Calculated properties

monoclinic SnMoS4 (Pm, No. 6) by HSE06+D3(BJ) -> compression modulus 50 GPa
rhombohedral InAl2BAs4 (R3m, No. 160) by GGA-PBEsol -> compression modulus 73 GPa
orthorhombic PbSi4C2Ge3 (Imm2, No. 44) by MACE-MPA-0 (machine-learned potential) -> compression modulus 67 GPa
SrCa2Sb2 (P-3m1) by SevenNet-l3i5 (machine-learned potential) -> compression modulus 33 GPa